Calculated properties

* orthorhombic MgZnS2 (Pna21): r²SCAN bulk modulus K 68 GPa
* orthorhombic Ti3Sn7O20 (Cmmm): G0W0 from r²SCAN (with r²SCAN's spin-orbit coupling added) theoretical energy of the minimum direct gap above Eg in G₀W₀ with SO coupling 0.00 eV
* kotoite-type trimagnesium diborate: HSE theoretical energy band gap 7.3 eV
* triclinic Al2Ge4O11 (P-1): DD-RSH-CAM with spin-orbit coupling theoretical energy by which the lowest direct gap exceeds the band gap with the DD-RSH-CAM functional 0.00 eV
* rhombohedral Ca2Hf7O16 (R-3): PBE0 theoretical direct band gap 6.77 eV, theoretical band gap with SOC 6.74 eV, crystallographic density Dx 8.63 g cm⁻³, decomposition energy ΔEd (compound minus competing phases) 0 meV atom⁻¹; vs experiment: density = 8.346 g/cm³ (powder)
* monoclinic Rb2PO3 (C2/m): r²SCAN+rVV10 crystallographic density Dx 3.54 g cm⁻³, decomposition energy ΔEd (compound minus competing phases) 43 meV atom⁻¹, crystal binding energy relative to isolated atoms 4.60 eV atom⁻¹
* tetragonal CuInGeSe4 (I-4): r²SCAN net magnetic moment μ 0.0 μ_B/atom
* Cu5Ge (R32): GGA-PBEsol bulk modulus K 156 GPa
* Ba3Co2O9 (R-3c): r²SCAN net magnetic moment μ 0.0 μ_B/atom
* rhombohedral KZn4P3 (R-3m), temperature: 300, doping: 20: scattering in proportion to the density of states in r²SCAN Seebeck coefficient at room temperature and an electron concentration of 10²⁰ cm⁻³ with a scattering rate proportional to the density of states -186 μV/K, thermoelectric power for 10²⁰ holes/cm³ at room temperature in the DOS scattering model 102 μV/K
* orthorhombic ScTi2N3 (Immm): phonons alone in r²SCAN, at 300 K r2SCAN electron mean free path at room temperature, including any spin-orbit correction 4.9 nm, phonon contribution to the electrical resistivity at room temperature at the r2SCAN level, with any spin-orbit coupling (SOC) correction included 19.17 μΩ·cm
* ScMgNb (P4/nmm), spin-orbit: if heavy: isotropic Eliashberg theory in r²SCAN superconducting transition temperature from isotropic Eliashberg theory 1.0 K
* orthorhombic In2AlN3 (Cmc21): r²SCAN+rVV10 E_f -0.6 eV atom⁻¹
* zinc-blende cadmium(II) telluride: r²SCAN+rVV10 piezoelectric d coefficient for hydrostatic loading 0.0 pC/N, highest piezoelectric charge constant in shear 4.5 pC/N, max. thickness-shear k² 0.4 %, piezoelectric sensing figure of merit of a clamped film 1.0 GV/m
* orthorhombic CaNiIn2 (Cmcm): r²SCAN, from the Fermi surface mean intraband plasma frequency 4.57 eV
* Mn5Ga2Si (I4/mmm): r²SCAN crystallographic density Dx 7.17 g cm⁻³, decomposition energy ΔEd (compound minus competing phases) 48 meV atom⁻¹, crystal binding energy relative to isolated atoms 3.53 eV atom⁻¹, electronic DOS g(EF) 0.44 per eV per atom
* BaMg5Sb4 (P-3m1): HSE theoretical direct band gap 1.72 eV
* rhombohedral LiPF6 (lithium hexafluorophosphate) (R-3): the Bethe-Salpeter equation for an X-ray absorption spectrum (on r²SCAN's bands) F K-edge XANES first-peak cross section (BSE) 1.99 Mb
* FeSi-type cobalt monosilicide: r²SCAN-L net magnetic moment μ 0.0 μ_B/atom
* monoclinic Al2Sn2O7 (C2/c): HSE06, of the electrons alone, at long wavelengths linear birefringence 0.036, refractive index 1.754
* orthorhombic La3B2N4 (Immm): r²SCAN ħω_p (r²SCAN) 2.46 eV, r2SCAN resistivity of a square wire of width 8 nm at room temperature 64.8 μΩ·cm, phonon-limited resistivity at 77 K from the Ziman formula (r2SCAN) 3.51 μΩ·cm, Drude relaxation time at room temperature (r2SCAN) 25.5 fs, temperature coefficient of the phonon-limited resistivity at room temperature in r2SCAN 0.432 % per K, ratio of the largest to the smallest principal resistivity 3.26
* tetragonal SrCu2O2 (I41/amd): r²SCAN+rVV10 V/N 14 Å3/atom
* V4Zn5 (I4/mmm): r²SCAN bulk modulus K 113 GPa
* monoclinic Mn3Au11 (C2/m): r²SCAN net magnetic moment μ 0.0 μ_B/atom